Simulation summary

AsSe (space group Fm-3m), at the lattice parameters of AsTe
functional: DFT-PBE
bulk modulus: 29 GPa

B3 AlSb
functional: PBE+D3(BJ)
bulk modulus: 56 GPa
experimental value: bulk modulus = 58.17 GPa

AlP (space group P-6m2)
functional: r2SCAN+rVV10
remark: doubtful: it relaxed to a cell whose proportions differ from the given one's by over 8%
bulk modulus: 51 GPa
experimental value: AlP (F-43m): bulk modulus = 95 GPa

NbMo2 (space group Fmmm)
functional: PET-MAD-S 1.6 (machine-learned potential)
bulk modulus: 160 GPa

MoSiC2 (space group P-4m2)
functional: MACE-MPA-0 (machine-learned potential)
bulk modulus: 154 GPa

fcc Ti
functional: DFT-r2SCAN
bulk modulus: 112 GPa
experimental value: Ti (α (hcp), P63/mmc): bulk modulus = 107.3 GPa (298 K, derived from measured elastic constants)

Hg3S2Se (space group P3m1)
functional: Stillinger-Weber (force field)
bulk modulus: 62 GPa

hexagonal close-packed Pd
functional: DFT-PBE
bulk modulus: 167 GPa
experimental value: Pd (fcc, Fm-3m): bulk modulus = 193.1 GPa (298 K, derived from single-crystal elastic constants)

Cs2ReCl6 (space group Fm-3m)
functional: DFT-r2SCAN
bulk modulus: 13 GPa

LaGaGe (space group P-6m2)
functional: MACE-MPA-0 (machine-learned potential)
bulk modulus: 67 GPa

CdZnS2 (space group P3m1)
functional: DFT (LDA)
bulk modulus: 72 GPa

MgO (space group P4_2/mnm), at the lattice parameters of ZnO
functional: PET-MAD-S 1.6 (machine-learned potential)
bulk modulus: 116 GPa
experimental value: unstrained MgO (Fm-3m): bulk modulus = 160.3 GPa (isothermal)